Simulation summary

BaNb<sub>7</sub>O<sub>9</sub> in P4/mmm, tetragonal, C-for-O substitution (site 1 of 4), 1 out of 18
functional: r2SCAN+rVV10
DOS near E<sub>F</sub> (about ±0.4 eV): 0.277 states/eV per atom

CoNiCuAl<sub>2</sub> in P3m1, trigonal, Pt-for-Cu substitution, 1 out of 6
functional: r2SCAN meta-GGA
DOS near E<sub>F</sub> (about ±0.4 eV): 0.595 states/eV per atom